First-principles data

Calculations on neutral V_Cl in Cl4Cs2Pt in #123 (periodic cell with 28 atoms) with r2SCAN yield a net spin magnetization integrated over the cell of 1 μB and a highest spin moment of any atom of 0.535 μB.

Calculations on Cu3NiO4 in Fmmm with PBEsol+SOC yield a total magnetic moment per atom of 0.08 μB/atom.

With PBEsol, we obtain for Zn_Hg in Cs2F5Hg in #123 (sublattice concentration 1/4) an electronic DOS in a window of about ±0.4 eV centered on the Fermi energy of 0.452 states/eV per atom.

Calculations on a NTiW(110) slab in #109 (4.5 Å thin film) with HSE06 yield a calculated band-gap energy of 0.00 eV.

Calculations on a Cu3InO2(010) slab in #64 (11.0 Å thin film) with HISS yield a calculated direct gap E_g,dir of 1.135 eV.

Calculations on Li_Cd in CdCu2GeSe4 in #7 (sublattice concentration 1/4) with r2SCAN yield a lattice constant a of 6.622 Å, a lattice parameter b of 6.963 Å, a c-axis lattice parameter of 10.30 Å, a mean distance between the dopant and its 4 nearest neighbours of 2.531 Å and a relative variation of the volume per atom of -1.470 %.

Calculations on a slab cut parallel to the (001) plane of Al2AuZr (around 13 Å in thickness, indices relative to the ordered structure's axes, outermost Al exchanged for Sn) with PBEsol yield a vacuum work function of 4.55 eV.

Calculations on neutral V_Ta in MoRh9Ta2 in #123 (periodic cell with 48 atoms) with r2SCAN yield an average displacement of first-nearest-neighbor atoms away from the defect site of -0.004 Å and a maximum host-atom displacement Δr_max of 0.084 Å.